1. SnGe4Si (space group P3m1, no. 156): MACE-MPA-0 (machine-learned potential) lowest zone-centre optic mode frequency (negative when imaginary) 51.45 cm^-1
2. GaB2N2As (space group P3m1, no. 156): rVV10 lowest zone-centre optic mode frequency (negative when imaginary) -112.4 cm^-1
3. TiCo2Ge (space group Fm-3m, no. 225), +2% biaxial strain in the (110) plane: DFT-PBEsol lowest zone-centre optic mode frequency (negative when imaginary) 191.2 cm^-1
4. delta-AuSn, +1% uniaxial strain along [0001]: rev-vdW-DF2 lowest zone-centre optic mode frequency (negative when imaginary) 48.77 cm^-1
5. CsScS2 (space group P63/mmc), -3% uniaxial strain along [1-100]: DFT-PBEsol lowest zone-centre optic mode frequency (negative when imaginary) 49.92 cm^-1
6. Rh2AgGe (space group P4/mmm, no. 123): PET-OMat-S (machine-learned potential) lowest zone-centre optic mode frequency (negative when imaginary) 48.87 cm^-1
7. Ru2Al3 (space group I4/mmm, no. 139), -1.5% biaxial strain in the (110) plane: DFT-HSE06 lowest zone-centre optic mode frequency (negative when imaginary) 147.6 cm^-1
8. Cr6AlGe (space group Pm-3, no. 200): DFT-HSE06 lowest zone-centre optic mode frequency (negative when imaginary) 159.5 cm^-1
9. HgSc4As4Se (space group R3m), -1.5% uniaxial strain along [11-20]: DFT-PBEsol lowest zone-centre optic mode frequency (negative when imaginary) 10.92 cm^-1
10. tellurium (space group R-3, no. 148), at 0.5 GPa: DFT-PBEsol lowest zone-centre optic mode frequency (negative when imaginary) 67.17 cm^-1
11. Al2PSbO8 (space group Cmmm): DFT (LDA) lowest zone-centre optic mode frequency (negative when imaginary) 166.7 cm^-1, mean high-frequency relative permittivity 3.803, long-wavelength index of refraction (isotropic average) 1.950
12. In3B2NAs4 (space group R3m, no. 160): DFT-PBEsol lowest zone-centre optic mode frequency (negative when imaginary) 28.13 cm^-1
13. TiWPtAl3 (space group Amm2, no. 38): DFT-PBEsol lowest zone-centre optic mode frequency (negative when imaginary) 113.7 cm^-1
14. TaTiRu3Co3 (space group P4mm, no. 99): SevenNet-0 (machine-learned potential) lowest zone-centre optic mode frequency (negative when imaginary) 90.65 cm^-1
15. LaScGa4 (space group P6/mmm): DFT-PBEsol lowest zone-centre optic mode frequency (negative when imaginary) 52.14 cm^-1
16. Zn4Se3Te (space group Cm, no. 8): PET-MAD-S 1.6 (machine-learned potential) lowest zone-centre optic mode frequency (negative when imaginary) 51.53 cm^-1
17. stannite copper manganese tin selenide (space group I-42m, no. 121), +2% biaxial strain in the (001) plane, other dimensions held: DFT-r2SCAN lowest zone-centre optic mode frequency (negative when imaginary) 58.70 cm^-1
18. Sr2AsBr (space group R-3m, no. 166), +3.6% biaxial strain in the (0001) plane: DFT-r2SCAN lowest zone-centre optic mode frequency (negative when imaginary) 59.41 cm^-1, mean high-frequency relative permittivity 5.061, long-wavelength index of refraction (isotropic average) 2.250
19. ReFeB2 (space group Amm2), on the lattice of MnFeB2: DFT-HSE06 (remark: doubtful) lowest zone-centre optic mode frequency (negative when imaginary) 222.1 cm^-1
20. Sc3LiIn3Si2 (space group P-62m): PET-OMAD-S (machine-learned potential) lowest zone-centre optic mode frequency (negative when imaginary) 97.29 cm^-1
21. MgZrTeO6 (space group P312, no. 149), +3% biaxial strain in the (11-20) plane, other dimensions held: DFT-PBEsol lowest zone-centre optic mode frequency (negative when imaginary) 67.81 cm^-1
22. LaZrBi (space group P4/nmm, no. 129): DFT-HSE06 lowest zone-centre optic mode frequency (negative when imaginary) 64.14 cm^-1
23. LiGaC (space group F-43m): DFT-PBEsol (remark: doubtful: two programs disagree under PBEsol) lowest zone-centre optic mode frequency (negative when imaginary) 436.6 cm^-1, average κL at 300 K 34.46 W/(m·K), average lattice thermal conductivity of the isotopically pure crystal at 300 K 42.49 W/(m·K)
24. Li2GeSe3 (space group Imm2, no. 44): DFT-HSE06 lowest zone-centre optic mode frequency (negative when imaginary) 53.33 cm^-1